Calculated properties

According to Eliashberg theory (on r2SCAN's linear response, with PBEsol's spin-orbit correction), IrTe2 (space group P-3m1) has a ξ_0 (clean limit, r2SCAN + any SOC correction) of 89 nm, an electron–phonon coupling constant times mean square phonon energy (r2SCAN, including any spin–orbit correction) of 135 meV² and a logarithmic moment ω_log of the Eliashberg spectral function at the r2SCAN level, after any spin-orbit correction of 10.0 meV. At the Eliashberg theory (on r2SCAN's linear response, with PBEsol's spin-orbit correction) level, Ta2Al4C5 (space group R-3m, no. 166) shows a ξ_0 (clean limit, r2SCAN + any SOC correction) of 43 nm, an electron–phonon coupling constant times mean square phonon energy (r2SCAN, including any spin–orbit correction) of 916 meV² and a logarithmic moment ω_log of the Eliashberg spectral function at the r2SCAN level, after any spin-orbit correction of 14.4 meV. According to Eliashberg theory (on r2SCAN's linear response, with PBEsol's spin-orbit correction), Th3Cd2C (space group Cmmm, no. 65) has a ξ_0 (clean limit, r2SCAN + any SOC correction) of 342 nm, an electron–phonon coupling constant times mean square phonon energy (r2SCAN, including any spin–orbit correction) of 150 meV² and a logarithmic moment ω_log of the Eliashberg spectral function at the r2SCAN level, after any spin-orbit correction of 9.0 meV. At the Eliashberg theory (on r2SCAN's linear response, with PBEsol's spin-orbit correction) level, Y4TaN5 (space group I4, no. 79) shows a ξ_0 (clean limit, r2SCAN + any SOC correction) of 248 nm, an electron–phonon coupling constant times mean square phonon energy (r2SCAN, including any spin–orbit correction) of 828 meV² and a logarithmic moment ω_log of the Eliashberg spectral function at the r2SCAN level, after any spin-orbit correction of 29.9 meV. At the Eliashberg theory (on r2SCAN's linear response, with PBEsol's spin-orbit correction) level, Ge2Te3 (space group P-3m1) shows a ξ_0 (clean limit, r2SCAN + any SOC correction) of 163 nm, an electron–phonon coupling constant times mean square phonon energy (r2SCAN, including any spin–orbit correction) of 76 meV² and a logarithmic moment ω_log of the Eliashberg spectral function at the r2SCAN level, after any spin-orbit correction of 7.7 meV. At the Eliashberg theory (on r2SCAN's linear response, with PBEsol's spin-orbit correction) level, Ta5Se2 (space group I4/mmm, no. 139) shows a ξ_0 (clean limit, r2SCAN + any SOC correction) of 57 nm, an electron–phonon coupling constant times mean square phonon energy (r2SCAN, including any spin–orbit correction) of 154 meV² and a logarithmic moment ω_log of the Eliashberg spectral function at the r2SCAN level, after any spin-orbit correction of 11.8 meV. At the Eliashberg theory (on r2SCAN's linear response, with PBEsol's spin-orbit correction) level, TaNb4C4 (space group C2/m, no. 12) (spin-orbit: if heavy) shows a ξ_0 (clean limit, r2SCAN + any SOC correction) of 395 nm and an electron–phonon coupling constant times mean square phonon energy (r2SCAN, including any spin–orbit correction) of 859 meV². According to Eliashberg theory (on r2SCAN's linear response, with PBEsol's spin-orbit correction), Hf5Zr2N2 (space group C2/m) has a ξ_0 (clean limit, r2SCAN + any SOC correction) of 27 nm, an electron–phonon coupling constant times mean square phonon energy (r2SCAN, including any spin–orbit correction) of 371 meV² and an ω_log of 13.8 meV.